{"compound": "VGe2Sb", "space_group": "R3m", "method": "DFT-PBE", "near-Fermi-level density of states (DOS, window half-width ≈ 0.2 eV) [states/eV per atom]": 0.751, "Fermi velocity averaged over the Fermi surface [10⁵ m/s]": 2.508}
{"compound": "2H-molybdenum diselenide", "system": "Bi_Mo, 1 in every 8 substituted", "method": "vdW-DF-C09", "remark": "doubtful: it includes the strain energy of another functional's geometry", "ΔE_sub [eV]": 5.15}
{"compound": "monoclinic ScInAl2O6", "space_group": "Cm", "method": "MACE-MPA-0+D3(BJ) (machine-learned potential)", "polycrystalline transverse sound velocity [km/s]": 4.066, "Debye temperature Θ_D from the average sound velocity [K]": 596.4}
{"compound": "BaPd2As2", "space_group": "P4/mmm", "system": "neutral As-on-Pd antisite, 30-atom cell, from the pure elements", "method": "DFT-PBE", "defect formation energy [eV]": 1.18}